Calculated properties

formula & system & method & rise of the Si (at 7.89 fs) [Å] & rise of the Si (at 15.16 fs) [Å] & rise of the Si (at 23.26 fs) [Å] & rise of the Si (at 34 fs) [Å] & rise of the Si (at 46.1 fs) [Å] & rise of the Si (at 61.23 fs) [Å] \\
\hline
clean Si(100) surface with the p(2×2) buckled-dimer reconstruction & recoil ejection of Si from the surface, kick 25° from the outward normal at a random open azimuth to the Si atom, which has 3 Si-Si bonds to the surface and is outermost, 1.18 nm² cell at 0 K, one trajectory after a recoil of 9.555 eV & r2SCAN molecular dynamics & 0.57 & 1.05 & 1.52 & 2.04 & 2.53 & 3.04 \\